RPBE at r²SCAN's lattice run on wurtzite AlN (P63mc), B on Al's site next to Mg on Al's site, charge 0, Cs symmetry, local vibrational mode: the 3rd highest of 3, mostly of atoms other than the defect's B, in a phonon gap (remark: its lab check passed, but had no case like this) finished: harmonic vibrational frequency = 601 cm⁻¹